| formula | symmetry | system | functional | remark | result |
|---|---|---|---|---|---|
| reaction Ir(C2H4)2(Cp)* + H* → Ir(C2H4)2* + CpH* on Ir(211) | - | - | harmonic transition-state theory on optB88-vdW//rev-vdW-DF2 | the same calculation in rev-vdW-DF2 missed its lab check on barriers; the path may rise further; a lower path, on which other bonds change too, may exist; only an estimate, as no saddle converged | log10 of the forward rate constant in s⁻¹ (200 °C, per site at unit coverages) 2.0; log10 of the forward rate constant in s⁻¹ (300 °C, per site at unit coverages) 4.0; log10 of the forward rate constant in s⁻¹ (400 °C, per site at unit coverages) 5.5; log10 of the backward rate constant in s⁻¹ (300 °C, per site at unit coverages) -12.3 |
| AlN (wurtzite), Nd content 8.33% of cation sites | - | stress-free, one quasi-random Al44Nd4N48 cell, uniform polarization reversal through the layered hexagonal structure | r2SCAN+rVV10 | this method missed its lab check; real films switch at far lower fields | intrinsic coercive field from the path's steepest slope (forward) 31.6 MV/cm; intrinsic coercive field from the path's steepest slope (backward) 31.3 MV/cm |
| Ta3N5 | Cmcm, #63 | Ta-site Hf, on the 4c site with 6 N neighbours at a mean 2.08 Å | HSE06 | - | highest stable charge 3 e; lowest stable charge -1 e |
| Pt(111) + 0.9 Cl nm⁻² (terrace) | - | etch step *Pt + *Cl → PtCl(g) (the Pt is an adatom, and takes Cl from the terrace), 1.07 nm² cell | rev-vdW-DF2//r2SCAN+rVV10 | not checked against measurements; its electronic state is in doubt; the open-shell product is less sure; the saddle may be that of another motion | overall barrier (largest rise from any state to a later one, desorption included) 4.14 eV |